Compound & Symmetry & Case & Method & Remark & Work function [eV] & observed \\
\hline
CaCo2As2 & I4/mmm & (101) surface, 3.7 Å film & PBEsol & - & 4.6 & - \\
trigonal hafnium(IV) telluride & No. 164 & sheet, 3 layers & PBE+D3(BJ) & - & 4.8 & - \\
(010)-oriented orthorhombic FeNiGe$_2$ surface & No. 31 & 10.9 Å film & PBE & doubtful & 4.8 & - \\
(11$\bar{2}$0)-oriented trigonal NiCuAl surface & No. 156 & 5.3 Å film & PBEsol & - & 4.3 & - \\
W2CSi & P-6m2 & (11-20) surface, 8.9 Å film & r2SCAN & - & 4.5 & - \\
(0001)-oriented hcp metallic silver surface & No. 194 & 19.1 Å film & PW91 & - & 4.4 & Ag (phase not stated): work function = 4.64 eV (one particular crystal face) \\
(11$\bar{2}$0)-oriented rhombohedral Ga$_2$PSb surface & No. 166 & 7.4 Å film & PBE & - & 4.2 & - \\
(101)-oriented tetragonal nickel sulphide surface & No. 131 & 5.7 Å film & PBEsol & - & 5.5 & - \\